Crystal & Space group & Method & Result \\
\hline
orthorhombic Ta4AlC2 & Cmcm, No. 63 & r²SCAN & absorption cross section per unit volume of a small sphere in water from 400 to 700 nm 13 μm²/μm³; absorption cross section per unit volume of a small sphere in water from 700 to 1350 nm 5.1 μm²/μm³ \\
cubic MgZrPdCu & F-43m, No. 216 & r²SCAN & second-order elastic constant C11 159 GPa; second-order elastic constant C12 100 GPa; second-order elastic constant C44 46.2 GPa \\
orthorhombic Sc6Ni5Ge & Immm, No. 71 & r²SCAN & avg. Bader vol. (Sc) 10.9 Å^3; avg. Bader vol. (Ni) 20.6 Å^3; avg. Bader vol. (Ge) 24.4 Å^3 \\
orthorhombic Pd4AgGa & Cmmm, No. 65 & r²SCAN & resistivity × MFP, worst axis 15.3 ×10⁻¹⁶ Ω m² \\
CsGdTeSe & P63mc & r2SCAN+rVV10 & avg. Bader vol. (Cs) 38.7 Å^3; avg. Bader vol. (Gd) 18.5 Å^3; avg. Bader vol. (Te) 46.7 Å^3; avg. Bader vol. (Se) 39.4 Å^3 \\
TlPbPrBr6 & P-31c & r2SCAN+rVV10 & nearest-neighbour Pr–Br distance 2.92 angstrom; nearest-neighbour Pb–Br distance 3.02 angstrom; nearest-neighbour Tl–Br distance 3.28 angstrom \\
orthorhombic Ba2Ag5Ga4 & Fmmm, No. 69 & r²SCAN & Fermi-level DOS projected onto Ba 5d orbitals (per eV per Ba atom) 0.80; Fermi-level DOS projected onto Ag 4d orbitals (per eV per Ag atom) 0.060; Fermi-level DOS projected onto Ga 4s orbitals (per eV per Ga atom) 0.066; Fermi-level DOS projected onto Ga 4p orbitals (per eV per Ga atom) 0.68 \\
hexagonal InSnSb & P63mc, No. 186 & r2SCAN+rVV10 & CIE 1976 lightness 88; redness (a*) 1; CIELAB b* 0.00; CIELAB chroma C* 1 \\